Simulation summary

Cr2IrN [R3m]
functional: r²SCAN
resistivity–mean free path product along the worst axis: 43.8 ×10⁻¹⁶ Ω m²

monoclinic intermetallic Au$_{7}$Zn$_{2}$Al [C2/c, No. 15]
functional: r²SCAN
resistivity–mean free path product along the worst axis: 14.5 ×10⁻¹⁶ Ω m²

tetragonal intermetallic Co$_{2}$ZnIn$_{5}$ [P4$_{2}$/m, No. 84]
functional: r²SCAN
resistivity–mean free path product along the worst axis: 83.1 ×10⁻¹⁶ Ω m²
current spin polarization: 99 %

monoclinic intermetallic Co$_{5}$Pt [Cm, No. 8]
functional: r²SCAN
resistivity–mean free path product along the worst axis: 12.7 ×10⁻¹⁶ Ω m²
current spin polarization: 65 %

rhombohedral CeCm$_{4}$N$_{5}$ [R$\bar{3}$m, No. 166]
functional: r²SCAN
resistivity–mean free path product along the worst axis: 203 ×10⁻¹⁶ Ω m²
current spin polarization: 59 %

tetragonal intermetallic Ni$_{2}$AuZn$_{4}$ [I4/mmm, No. 139]
functional: r²SCAN
resistivity–mean free path product along the worst axis: 18.4 ×10⁻¹⁶ Ω m²

monoclinic calcium gallium germanide Ca$_{5}$Ga$_{2}$Ge$_{5}$ [C2/m, No. 12]
functional: r²SCAN
resistivity–mean free path product along the worst axis: 130 ×10⁻¹⁶ Ω m²

hexagonal intermetallic LaAg$_{3}$Al$_{2}$ [P6/mmm, No. 191]
functional: r²SCAN
resistivity–mean free path product along the worst axis: 16.8 ×10⁻¹⁶ Ω m²

monoclinic intermetallic CuZn$_{2}$ [C2/m, No. 12]
functional: r²SCAN
resistivity–mean free path product along the worst axis: 9.57 ×10⁻¹⁶ Ω m²

hexagonal magnesium iron ruthenium phosphide MgFe$_{3}$Ru$_{3}$P$_{4}$ [P$\bar{6}$m2, No. 187]
functional: r²SCAN
resistivity–mean free path product along the worst axis: 45.8 ×10⁻¹⁶ Ω m²

tetragonal Ti$_{4}$BBi$_{2}$ [I4/m, No. 87]
functional: r²SCAN
resistivity–mean free path product along the worst axis: 50.7 ×10⁻¹⁶ Ω m²

rhombohedral intermetallic SrLa$_{2}$Ag$_{2}$Al$_{7}$ [R$\bar{3}$m, No. 166]
functional: r²SCAN
resistivity–mean free path product along the worst axis: 26.9 ×10⁻¹⁶ Ω m²

monoclinic Hg2USe2 [#12]
functional: r2SCAN+rVV10
resistivity–mean free path product along the worst axis: 88.8 ×10⁻¹⁶ Ω m²
current spin polarization: 25 %

hexagonal intermetallic Ti$_{3}$In$_{3}$Al$_{2}$ [P$\bar{6}$2m, No. 189]
functional: r²SCAN
resistivity–mean free path product along the worst axis: 56.5 ×10⁻¹⁶ Ω m²

orthorhombic intermetallic Ba$_{8}$PtAu$_{3}$ [C222, No. 21]
functional: r²SCAN
resistivity–mean free path product along the worst axis: 42.1 ×10⁻¹⁶ Ω m²

tetragonal barium nickel palladium antimonide BaNiPdSb$_{2}$ [I$\bar{4}$m2, No. 119]
functional: r²SCAN
resistivity–mean free path product along the worst axis: 16.7 ×10⁻¹⁶ Ω m²

orthorhombic intermetallic Ba$_{4}$Pt$_{3}$Cu [Pmm2, No. 25]
functional: r²SCAN
resistivity–mean free path product along the worst axis: 47.3 ×10⁻¹⁶ Ω m²

hexagonal intermetallic Y$_{10}$Ga$_{3}$Bi$_{3}$ [P$\bar{6}$2m, No. 189]
functional: r²SCAN
resistivity–mean free path product along the worst axis: 62.7 ×10⁻¹⁶ Ω m²
current spin polarization: 23 %

Y3MoC3 [Cmcm]
functional: r²SCAN
resistivity–mean free path product along the worst axis: 91.2 ×10⁻¹⁶ Ω m²
current spin polarization: 18 %

Ba2CuAu6Bi [C2/m]
functional: r²SCAN
resistivity–mean free path product along the worst axis: 52.5 ×10⁻¹⁶ Ω m²

hexagonal intermetallic Zr$_{3}$Cu$_{2}$Zn$_{3}$ [P$\bar{6}$2m, No. 189]
functional: r²SCAN
resistivity–mean free path product along the worst axis: 35.0 ×10⁻¹⁶ Ω m²

orthorhombic intermetallic AgInBi [Immm, No. 71]
functional: r2SCAN+rVV10
resistivity–mean free path product along the worst axis: 15.7 ×10⁻¹⁶ Ω m²

RuAg2Zn5 [I4/mmm]
functional: r²SCAN
resistivity–mean free path product along the worst axis: 19.3 ×10⁻¹⁶ Ω m²

tetragonal intermetallic ScHfRuZn [P4mm, No. 99]
functional: r²SCAN
resistivity–mean free path product along the worst axis: 18.1 ×10⁻¹⁶ Ω m²

tetragonal lanthanum platinum gallium germanide LaPtGa$_{2}$Ge [I4mm, No. 107]
functional: r²SCAN
resistivity–mean free path product along the worst axis: 21.8 ×10⁻¹⁶ Ω m²

tetragonal intermetallic Ca$_{3}$ScPt$_{4}$ [P4/mmm, No. 123]
functional: r²SCAN
resistivity–mean free path product along the worst axis: 19.2 ×10⁻¹⁶ Ω m²

orthorhombic strontium rhodium boride Sr$_{5}$Rh$_{14}$B$_{10}$ [Fmmm, No. 69]
functional: r²SCAN
resistivity–mean free path product along the worst axis: 49.9 ×10⁻¹⁶ Ω m²

monoclinic strontium yttrium selenide SrY$_{5}$Se$_{6}$ [C2/m, No. 12]
functional: r2SCAN+rVV10
resistivity–mean free path product along the worst axis: 20.2 ×10⁻¹⁶ Ω m²

monoclinic intermetallic V$_{2}$W$_{2}$Cr [C2/m, No. 12]
functional: r²SCAN
resistivity–mean free path product along the worst axis: 11.2 ×10⁻¹⁶ Ω m²

tetragonal intermetallic BaPdIn$_{5}$ [P4/mmm, No. 123]
functional: r²SCAN
resistivity–mean free path product along the worst axis: 20.5 ×10⁻¹⁶ Ω m²

rhombohedral intermetallic Hf$_{2}$Co$_{3}$Ru [R$\bar{3}$m, No. 166]
functional: r²SCAN
resistivity–mean free path product along the worst axis: 12.8 ×10⁻¹⁶ Ω m²
current spin polarization: 31 %

orthorhombic barium silicide Ba$_{3}$Si [Pnma, No. 62]
functional: r2SCAN+rVV10
resistivity–mean free path product along the worst axis: 192 ×10⁻¹⁶ Ω m²